Simulation summary

Within r2SCAN+rVV10, Cu(111) + 13.7 F/nm² (adsorbed on the bare surface) (A = 0.66 nm² per surface cell) (remark: a rebuilt layer, which a real surface needn't reach) is found to have a mean net atomic charge (Bader) of added F with 3 Cu neighbors of -0.70 e and an average F–Cu distance for added F with 3 bonded Cu neighbours of 2.043 Å.
The reaction O-H* + SiH2Me2 → O-SiHMe2* + H2 (first ligand exchange) on a-SiO2 at a surface coverage of 4.1 OH/nm² (lateral cell size 1.45 nm²) was studied in transition-state theory on HSE06-D3(BJ)//r2SCAN+rVV10 (remark: r2SCAN+rVV10 missed its lab check on barriers; one patch of a glass that a learned potential made), where its log10 of the reaction rate per free site (s⁻¹) from the gas phase at 1 Torr and 100 °C equals -10.6, its log10 of the reaction rate per free site (s⁻¹) from the gas phase at 1 Torr and 200 °C equals -8.0, its log10 of the reaction rate per free site (s⁻¹) from the gas phase at 1 Torr and 300 °C equals -6.4, its log10 of the reaction rate per free site (s⁻¹) from the gas phase at 1 Torr and 400 °C equals -5.2, its log10 of the first-order rate constant in s⁻¹ for barrier crossing from the adsorbed state at 100 °C equals -8.7 and its log10 of the first-order rate constant in s⁻¹ for barrier crossing from the adsorbed state at 200 °C equals -4.3.
oxygen vacancy (V_O) in the vicinity of the Al2O3/Al0.25Ga0.75N(0001) interface (3.9 Å into amorphous Al2O3 from interface 2 (N face, (000-1), of Al0.25Ga0.75N), site bonded to 4 Al) was studied in r2SCAN (remark: one site in one model; a metastable level in HSE06; the glass itself may hold the carrier; the same calculation in HSE06 missed its lab check), where its (+1/0) charge transition level above the VBM of Al0.25Ga0.75N equals 2.75 eV.
The reaction HfI4 → HfI3* + I* at a full inhibitor layer of aniline (bound by aniline → C6H6N* + ½ H2; 2.0 per nm²), less one molecule per cell, on clean W(110) (1.48 nm² periodic slab, gas held at 10 Pa) was studied in transition-state theory on optB88-vdW//r2SCAN+rVV10 (remark: not checked against measurements; from a constrained structure, not a true saddle; the product can fall back, so it assumes a further step that takes 1 s; with estimated vibrations), where its log10 of the net rate per site in s⁻¹ at 150 °C, for this reaction in the absence of competing ones equals 2.0, its log10 of the net rate per site in s⁻¹ at 250 °C, for this reaction in the absence of competing ones equals 1.8 and its log10 of the net rate per site in s⁻¹ at 350 °C, for this reaction in the absence of competing ones equals 1.6.
rs-GaN with 25 cation% Ca and 25 cation% Zr (zero stress, one Ga24Ca12Zr12N48 special quasirandom structure (SQS)) was studied in PBEsol (remark: not checked against measurements), where its a-axis lattice constant equals 4.558 Å.
AlCl3 adsorbed at the fluorinated (0001) face of α-Al2O3, 15.3 bridging F per square nanometre (molecular adsorption, coverage 0.73 nm⁻²) was studied in r2SCAN+rVV10 (remark: not checked against measurements), where its adsorption energy with respect to 1/2 Al2Cl6(g) equals 0.31 eV.
An O atom (bonded to 4 In at 2.07 to 2.54 Å) in amorphous phase of In-Ga-Zn-O with 5:1:6 cation stoichiometry (non-defective cell, melt-quench realization 1) was studied in r2SCAN with semicore states (remark: such values missed their lab check; a learned potential made the glass), where its NQCC C_Q for ¹⁷O equals 3.64 MHz.
Within B3LYP-D4/C-PCM, the second TS in the Mo-O bond-breaking reaction of the MoO3 model cluster MoO2(OH)-OMoO2OH with HF2⁻(aq) (3 further explicit waters, etchant at 1 mol/L, a path on which the metal first binds the new group; at this point: Mo-F forms and H transfer) is found to have a molybdenum–oxygen separation along the bond to the leaving group of 1.885 Å, an imaginary-mode frequency νi (magnitude) of 46 cm-1, an incipient Mo–F bond length of 3.273 Å and a forming bond–leaving group bond angle of 92 deg.
Within r2SCAN, an In atom (bonded to 5 O and 1 H; to 5 O without the defect; 2.39 Å from the defect) at an O vacancy holding two H (charge +2; as one H on metal and a hydroxyl; the missing O was bonded to 1 In, 1 Ga and 1 Zn; nearest metals Ga at 1.8 Å, In at 2.4 Å, Zn at 2.5 Å, Zn at 3.0 Å and Ga at 3.6 Å) in non-crystalline InGaZnO4 (remark: such values missed their lab check, which had only other elements; a learned potential made the glass) is found to have a ¹¹⁵In quadrupolar coupling constant C_Q of -323 MHz and a quadrupolar asymmetry of 0.72.
Within r2SCAN+rVV10//rev-vdW-DF2, SiHN(C(CH3)(NCH3))(CH3) adsorbed on Si-terminated NiSi2(111) (remark: the same calculation in rev-vdW-DF2 missed its lab check) is found to have a formation energy relative to CH4(g), NH3(g), SiH4(g) and H2(g) of 3.31 eV.
the gas-phase DI channel e⁻ + MoSCl2 → 2e⁻ + MoSCl⁺ + Cl was studied in PBE0-D3(BJ)//ωB97X-D3(BJ) (remark: not checked against measurements), where its 0 K thermochemical threshold energy equals 12.39 eV.
Bi5Cu4S10 (space group C2/m) (r2SCAN structure, axes b < c < a) was studied in r2SCAN, where its resistivity times electron mean free path (same λ for all states, from the directional mean of the conductivity) equals 64.0 ×10⁻¹⁶ Ω m².
Within HSE06 (partly with r2SCAN force constants) + T-matrix and Boltzmann transport, a hydrogen substitutional on oxygen in monoclinic HfO2 (threefold-coordinated O site, charge state -1, H displaced off-site on relaxation, free-carrier scattering neglected, defect concentration 1×10²⁰ cm⁻³) (remark: the same calculation in r2SCAN missed its lab check on dopants that give free carriers; the defect's scattering is probably a little low; the change in the bonds probably reaches beyond the atoms calculated; the host's anharmonic force constants fit less well than usual; rough, as an atom is too loosely held to be harmonic) is found to have a mean inverse phonon lifetime at 1.5 THz from defect-induced force-constant changes alone of 17 ns⁻¹, a mean inverse phonon lifetime at 2 THz from defect-induced force-constant changes alone of 100 ns⁻¹, a mean inverse phonon lifetime at 3 THz from defect-induced force-constant changes alone of 79 ns⁻¹, a mean inverse phonon lifetime at 4 THz from defect-induced force-constant changes alone of 73 ns⁻¹, a mean inverse phonon lifetime at 6 THz from defect-induced force-constant changes alone of 84 ns⁻¹ and a mean inverse phonon lifetime at 8 THz from defect-induced force-constant changes alone of 100 ns⁻¹.
wurtzite AlN with Yb on 4.17% of the cation sites (stress-free, one quasi-random Al46Yb2N48 cell) was studied in PBEsol, where its longitudinal wave velocity along the c axis at constant electric displacement equals 9.90 km s⁻¹.
Within ωB97M-V/SMD//B3LYP-D4, the aqueous cleavage of the Ge-Ge bond of Ge(GeH3)F2-GeH3 (a cluster model of germanium) by OH⁻ (3 further explicit waters, etchant at 1 mol/L, associative path) (remark: this method missed its lab check; ωB97M-V's barriers for Ge and SiGe are far above those from measured etch rates) is found to have an activation free energy at 25 °C (largest rise from the reactants or any earlier minimum) of 106.0 kJ/mol, a common logarithm of the transition-state theory (TST) rate per bond per second in 1 molar etchant at 25 °C of -5.8 and a dilute-limit log k at 25 °C (k = second-order Eyring rate constant per bond in M⁻¹ s⁻¹) of 1.6.
Within scalar-relativistic PBE0, a pair of neutral Mg and As atoms in vacuum (ΔE = E_pair − ΣE_atom, lowest electronic state identified) (remark: not checked against measurements) is found to have an interatomic potential at 1.8 Å of 2.860 eV, an interatomic potential at 2 Å of 0.707 eV, an interatomic potential at 2.2 Å of -0.162 eV and an interatomic potential at 2.4 Å of -0.581 eV.
A substitutional ruthenium atom in diamond (C) (charge state 0, 1×10²⁰ defects per cm³) was studied in PBEsol (partly with r2SCAN force constants) + T-matrix and Boltzmann transport (remark: the same calculation in r2SCAN missed its lab check; from a small supercell, whose images affect the defect strongly), where its lattice thermal conductivity κL at room temperature in the mass-only approximation for defect scattering equals 548 W/(m·K) and its κL (300 K, defect IFC perturbation only) equals 993 W/(m·K).
Within LDA, a WSe2/MoSe2/WSe2 van der Waals heterostructure with the bottom-to-top stacking sequence AbA/BcB/CaC (stacking listed bottom to top, anions in uppercase, layers strained to a common in-plane lattice constant) (remark: not checked against measurements) is found to have a valence band edge Ev relative to the vacuum above the top surface of -5.218 eV and a CBM energy referenced to the top-surface vacuum level of -4.200 eV.
An O atom (bonded to 4 In; 3.03 Å from the defect) at an O vacancy (charge 0; the missing O was bonded to 3 In; nearest metals In at 1.5 Å, In at 1.8 Å, In at 3.0 Å, In at 3.6 Å and In at 3.7 Å) in non-crystalline In2O3 was studied in r2SCAN (remark: not checked against measurements; a learned potential made the glass; with the core hole its sign may differ), where its initial-state O 1s binding energy relative to the average for oxygen in the defect-free film equals 0.29 eV and its O 1s binding energy shift in the initial-state approximation, relative to the same atom without the defect equals -0.04 eV.
An O atom (bonded to O of the surface; accepting 2 H bonds from O) of adsorbed atomic O on hydroxylated (111) surface of MgO with a bridging OH coverage of 13.1 nm⁻² (areal coverage of 1.09 per square nanometer) was studied in r2SCAN on r2SCAN+rVV10 geometries (remark: at best metastable, as a reacted form is lower), where its ground-state partial charge on O from Bader analysis equals -0.59 e.
Within r2SCAN+rVV10, a shorted SrMoO3(001)/PbTiO3(001)/SrMoO3(001) MFM stack (tetragonal P4mm ferroelectric, MoO2 electrode termination) (17 cation planes thick, ending in PbO, cubic perovskite SrMoO3 strained to fit the film, abrupt single-domain model, at the interface that the polarization points toward) (remark: not checked against measurements) is found to have a distance between the film's outermost cation plane and the first electrode plane of 2.11 Å, an interface-plane rumpling on the electrode side of 0.01 Å, a Bader charge summed over the near half of the electrode, per interface area of -0.73 e/nm², an average Bader charge of the film's outermost O atoms of -1.23 e and a maximum height of the film's O atoms above its outermost cation plane of 0.01 Å.
The (0001) intrinsic stacking fault with ...ABABCBCB... stacking in ZnS (space group P6_3mc) was studied in r2SCAN (remark: not checked against measurements), where its planar fault energy equals -6.9 mJ/m² and its unrelaxed fault energy equals -6.7 mJ/m².
Within r2SCAN+rVV10, MoO2Cl2 adsorbed on a full inhibitor layer of aniline (bound by aniline → aniline*; 1.8 per nm²) on clean Pt(111) (slab cell with a surface area of 1.67 nm²) is found to have a d_min(O_molecule–Pt_surface) of 2.31 Å, a d_min(Cl_molecule–Pt_surface) of 2.41 Å, a d_min(Mo_molecule–Pt_surface) of 2.52 Å, a vertical distance of the precursor's Mo above the undisturbed layer's highest heavy atom of -0.4 Å and a q_Bader of the adsorbed molecule of -0.66 e.
Within ωB97M-V without VV10//ωB97X-D3(BJ), gaseous Ni(allyl)2 (name: bis(allyl)nickel) is found to have a μ_tot of 0.00 D.